Calculated properties

When an m-Hf<sub>0.5</sub>Zr<sub>0.5</sub>O<sub>2</sub> (-111) slab in vacuum (P21/c, 5 cation layers) (Hf and Zr ordered on alternate planes, bare slab biaxially strained by -3%) is calculated with r2SCAN+rVV10 (remark: not checked against measurements), the mean cation Bader charge in cation layer 1 (counted from the face with the higher vacuum level) is 2.62 e, the mean cation Bader charge in cation layer 2 (counted from the face with the higher vacuum level) is 2.65 e, the mean cation Bader charge in cation layer 3 (counted from the face with the higher vacuum level) is 2.65 e, the mean cation Bader charge in cation layer 4 (counted from the face with the higher vacuum level) is 2.65 e and the mean cation Bader charge in cation layer 5 (counted from the face with the higher vacuum level) is 2.62 e.
When CH<sub>3</sub>CH<sub>2</sub>CH<sub>2</sub> adsorbed on Si-terminated PtSi(011) (axes b < a < c) is calculated with rev-vdW-DF2 (remark: this method missed its lab check), the formation energy (against CH4(g) and H2(g)) is 0.62 eV.
When a surface Ru atom (bonded to 6 Al and 4 Ru, and to Si of the adsorbate; 0.1 Å above the adsorbate-free surface's top heavy atom; one of 2 alike) beside intact adsorbed SiH2 on pristine RuAl (110) facet (adsorbate coverage of 1.00 per nm²) is calculated with r2SCAN ΔSCF on r2SCAN+rVV10 geometries (remark: its lab check passed, but had no case like this; at best metastable, as a reacted form is lower), the core-level Ru 3d5/2 binding-energy shift (relative to the substrate's own line) is 0.14 eV, the initial-state part of the Ru 3d5/2 shift (relative to the substrate's own line) is 0.17 eV and the final-state (screening) part of the Ru 3d5/2 shift (relative to the substrate's own line) is -0.03 eV.
When the gas-phase reaction [La(NHtBu)3]2 → 2 La(NHtBu)3 is calculated with r2SCAN-D4//PBE0-D3(BJ) (remark: not checked against measurements), the dissociation enthalpy at 298 K is 199.0 kJ/mol.
We ran DFT (r2SCAN) on an In atom (neighbours O at 2.12, 2.18, 2.19, 2.19 and 2.44 Å; H at 1.78 Å; nearest metal Ga at 3.19 Å; 1.78 Å from the defect) at interstitial H (charge -1; as H on metal; nearest metals In at 1.8 Å, In at 2.0 Å, Ga at 3.2 Å, In at 3.3 Å and Zn at 3.5 Å) in amorphous In-Ga-Zn oxide (In:Ga:Zn = 10:1:1) (remark: such values missed their lab check, which had only other elements; a learned potential made the glass; usually not the lowest form at this charge) and found that its quadrupole coupling C_Q of ¹¹⁵In is -220 MHz and its field-gradient asymmetry η is 0.66.
We ran HSE06 (partly with r2SCAN force constants) + T-matrix and Boltzmann transport on La on Zn's site in wurtzite ZnO (P63mc) (charge +1, no free-carrier scattering, averaged over directions) (remark: the same calculation in r2SCAN missed its lab check on dopants that give free carriers; the defect's scattering is probably a little low) and found that its lattice thermal conductivity at 300 K (1e17 defects/cm³) is 54.0 W/(m K), its lattice thermal conductivity at 300 K (1e18 defects/cm³) is 52.7 W/(m K), its lattice thermal conductivity at 300 K (1e19 defects/cm³) is 45.2 W/(m K), its lattice thermal conductivity at 300 K (1e20 defects/cm³) is 28.6 W/(m K) and its lattice thermal conductivity at 300 K (1e21 defects/cm³) is 10.9 W/(m K).
We ran r2SCAN-D4//ωB97X-D3(BJ) on the gas-phase dissociative electron attachment e⁻ + SeMe2 → SeMe⁻ + CH3 (remark: not checked against measurements) and found that its thermochemical threshold energy at 0 K is 0.78 eV.
We ran harmonic transition-state theory on rev-vdW-DF2 on ScCl<sub>3</sub>* dissociation to ScCl<sub>2</sub>* + Cl* on the Al<sub>3</sub>Sc(111) surface exposing both Al and Sc (remark: this method missed its lab check on barriers) and found that its log10 of the forward rate constant in s⁻¹ (200 °C) is 5.3, its log10 of the forward rate constant in s⁻¹ (300 °C) is 6.6, its log10 of the forward rate constant in s⁻¹ (400 °C) is 7.5, its log10 of the backward rate constant in s⁻¹ (300 °C, per site at unit coverages) is 12.0 and its log10 of the reaction probability per collision from the gas (300 °C) is 0.0.